DFT results

r2SCAN ΔSCF on r2SCAN+rVV10 geometries gives an O atom (in CHO2; bonded to C, and to Ga of the surface; one of 2 alike) of the adsorbed product of the step OH* + HCOOH → O2CH* + H2O on hydroxylated (010) surface of β-Ga2O3 with OH densities of 5.8 nm⁻² (terminal) and 5.8 nm⁻² (bridging) (0.73 nm⁻² coverage) (remark: not checked against measurements; the product may have lower forms) an O 1s BE shift (reference: O attached to C in HCOOH vapor) of -1.57 eV, an initial-state contribution to the O 1s core-level shift relative to O bonded to C in gas-phase HCOOH of 0.32 eV and a core-hole screening part of the O 1s CLS relative to O bonded to C in an isolated HCOOH molecule of -1.89 eV.
r2SCAN ΔSCF on HSE06 geometries predicts that an O atom (bonded to 4 Hf at 2.05 to 2.64 Å; 3.0 Å from the defect's centre; 5.6 Å into the amorphous HfO2 from the other interface) at an O vacancy with added F (charge +1; 5.5 Å into the amorphous HfO2 from the interface) in a stack of amorphous HfO2/amorphous In2O3 heterostructure (remark: atoms' shifts narrowly missed their lab check; one small model of the interface) has an O 1s chemical shift relative to the same atom in the absence of the defect of 0.22 eV.
PBEsol ΔSCF on r2SCAN+rVV10 geometries predicts that a surface O atom (bonded to 5 La; 3.3 Å below the adsorbate-free surface's top heavy atom; one of 2 alike) beside reacted H2S (split into SH (on La) and H (on O)) on hydroxyl-covered hexagonal La2O3(0001) bearing 10.0 OH groups per square nanometer (0.83 nm⁻² coverage) (remark: its lab check passed, but had no case like this; one of several forms of this termination; the surface is metastable, as it has a lower form; the substrate's O line converged slowly; other products may be lower; a little less sure, as it converged slowly) has a XPS chemical shift of O 1s from the substrate component of -0.23 eV.
r2SCAN ΔSCF on r2SCAN+rVV10 geometries predicts that an O atom (bonded to H and C; donating an H bond to O) of intact adsorbed acetic acid on bare Cu2O(111) (coverage 0.81 per nm²) (remark: not checked against measurements; another termination may be more stable; the surface is metastable, as it has a lower form; includes a rearrangement of the slab; less sure, as electrons probably drifted into a level that the hole pulls down) has an O 1s core-level shift with respect to the O atom bound to H and C in gaseous AcOH of -1.56 eV and a final-state (screening) part of the O 1s shift relative to O bonded to H and C in gaseous AcOH of -2.23 eV.
HSE06 ΔSCF on r2SCAN geometries predicts that an O atom (neighbours Ga at 1.87 Å (which has 4 O), Ga at 1.94 Å (6 O), Zn at 1.95 Å (4 O), Zn at 2.39 Å (5 O)) in amorphous In-Ga-Zn oxide (In:Ga:Zn = 1:4:1) (defect-free, quenched sample 8) (remark: not checked against measurements; a learned potential made the glass) has an O 1s XPS binding energy shift vs. the mean over O atoms in the defect-free film of -0.41 eV.
r2SCAN ΔSCF gives Ga on Si's site next to interstitial Na in α-quartz SiO2 [P3221] (charge 0, atom: O with 1 Si at 1.59 Å, 1 Ga at 1.85 Å and 1 Na at 2.16 Å, 1.8 Å from the defect) (remark: such values missed their lab check) an O 1s core-electron binding energy shift (ΔCEBE) relative to the pristine lattice of -1.06 eV, an O 1s initial-state CLS vs. defect-free bulk of -0.71 eV and a final-state contribution to the O 1s core-level shift relative to the perfect crystal of -0.35 eV.
PBEsol ΔSCF on HSE06 geometries gives an O atom (bonded to 2 Si at 1.64 Å with an angle of 166°; 2.2 Å from the defect's centre; 0.4 Å into the amorphous Si4O5N2 from the interface) at an N vacancy (charge 0; spin moment 1 μB; 0.4 Å into the amorphous Si4O5N2 from the interface) in a stack of Si4O5N2 layer on the (001) surface of silicon (remark: atoms' shifts narrowly missed their lab check; one small model of the interface; the mean of any spin-split line) an EB − ⟨EB⟩ for O 1s (average taken inside the amorphous Si4O5N2 without the defect) of -0.67 eV.
HSE06 ΔSCF on r2SCAN geometries predicts that an O atom (neighbours In at 2.11 Å (which has 5 O), In at 2.21 Å (6 O), In at 2.36 Å (6 O), In at 2.45 Å (4 O); 3.62 Å from the defect) at an O vacancy holding one H (charge -1; as H on metal; the missing O was bonded to 1 In and 2 Ga; nearest metals Ga at 1.6 Å, In at 1.7 Å, Ga at 2.1 Å, In at 3.5 Å and In at 3.6 Å) in amorphous In-Ga-Zn oxide (In:Ga:Zn = 4:1:1) (remark: not checked against measurements; a learned potential made the glass; it may ionize in a larger cell; metals trap two of the electrons, and in HSE06 such forms are almost never as stable as charge +1; without the cell's charged background, about 0.2 eV higher per unit of positive charge) has an O 1s XPS binding energy shift vs. the mean over O atoms in the defect-free film of -0.46 eV.